Calculated properties

PtBe4Al (F-43m), (100) surface
functional: r²SCAN
surface energy σ: 1.70 J m-2

ZrMoN2 (Pnma), (011) slab
functional: r²SCAN
surface energy σ: 2.14 J m-2

ScTi2Ru3 (P4/mmm), (213) surface
functional: PBEsol
surface energy σ: 2.75 J m-2

Cu3Ge2Si3P6 (I-43m), (211) slab
functional: r²SCAN
remark: perhaps lowered by a distortion
surface energy σ: 1.03 J m-2

BaSnO2S (P4/mmm), (211) slab
functional: r²SCAN+rVV10
remark: perhaps lowered by a distortion
surface energy σ: 0.46 J m-2

GeV2O4 (Fd-3m), (111) surface
functional: r²SCAN+U
surface energy σ: 0.83 J m-2

KSrLa3Te10 (I4mm), (112) slab
functional: r²SCAN+rVV10
surface energy σ: 0.52 J m-2

Li2AgIn2AlTe6 (I-42d), (105) slab
functional: r²SCAN
surface energy σ: 0.36 J m-2

mercurous tungstate (C2/c), (22-1) slab
functional: r²SCAN+U
surface energy σ: 0.31 J m-2

Pa2Si2O9 (Pmmn), (100) slab
functional: r²SCAN
surface energy σ: 0.69 J m-2

Cu4AlS5 (I-4), (101) slab
functional: r²SCAN
surface energy σ: 0.64 J m-2

ZrNb6 (R-3), (10-10) slab
functional: r²SCAN
surface energy σ: 2.05 J m-2

Fe4CoAlSi4 (R3m), (10-17) surface
functional: PBEsol
surface energy σ: 2.27 J m-2

diselenium pentoxide (P21/c), (100) slab
functional: r²SCAN+rVV10
surface energy σ: 0.13 J m-2

Ti2SnC MAX phase (P63/mmc), (10-12) surface
functional: PBEsol
surface energy σ: 1.99 J m-2

BeGa2ThN4 (P3121), (11-22) slab
functional: r²SCAN
remark: may be polar
surface energy σ: 1.46 J m-2

TbInF4 (Cm), (310) slab
functional: r²SCAN
surface energy σ: 0.33 J m-2

Ta7Mo2Ga3 (P42/mmc), (110) slab
functional: r²SCAN
surface energy σ: 2.27 J m-2

RuIr2ZnGa2Ge2 (Pnna), (102) slab
functional: r²SCAN
surface energy σ: 1.72 J m-2

Hf2TeO6 (P-31m), (10-11) surface
functional: r²SCAN+rVV10
remark: perhaps lowered by a distortion
surface energy σ: 0.69 J m-2

Sc2NS (P63/mmc), (20-21) surface
functional: r²SCAN
surface energy σ: 1.40 J m-2

YZr6N8 (Fm-3m), (100) surface
functional: r²SCAN
surface energy σ: 1.30 J m-2

gallium selenide (Pnnm), (120) slab
functional: r²SCAN+rVV10
surface energy σ: 0.46 J m-2

Zn3BeSe4 (P-43m), (331) slab
functional: r²SCAN+rVV10
surface energy σ: 0.75 J m-2